Simulation summary

Task: estimate the r²SCAN+DMFT at 600 K with a fixed double counting result for A15 trimolybdenum silicide.
Answer: proportion of states on the magnetic ions at the poorer edge of the DMFT band gap, defined as 0 if the gap is absent or set by a broad band 0.00 %

Q: What does GGA-PBEsol give for Co₂HgS₄ [Fd3̄m] (compare: mixture)?
A: The GGA-PBEsol bandgap E_g is 0.31 eV.

Q: What does r²SCAN+U+rVV10 give for tetragonal copper chromite [I4₁/amd]?
A: The ΔE_f is -1.93 eV per atom.
In experiments on it, the formation enthalpy is -1293 kJ/mol (298 K).

Task: estimate the GW (G0W0 from HSE06) result for CdGeN2 [Pna21].
Answer: calculated bandgap energy 2.71 eV

Q: What does r²SCAN give for L12 Mn₃Sb?
A: The mass density is 7.31 g/cm3, the energy relative to competing phases is 57 meV/atom, the atomization energy per atom is 3.13 eV per atom and the DOS at E_F is 0.75 per eV per atom.

Q: What does r²SCAN give for In6WO12 [R-3] (no spin)?
A: The ΔE_f is -1.94 eV per atom.

Q: What does Boltzmann equation in PET-MAD, on a structure that the potential relaxed and DFT didn't give for AuSbSr₂ [Fm3̄m] (temperature: 300)?
A: The mean ratio of phonon linewidth to phonon frequency at room temperature from the Boltzmann equation with MLIP force constants is 10.45 %.

Task: estimate the r²SCAN result for the AsCaGa (103) surface [Pnma].
Answer: work function 3.75 eV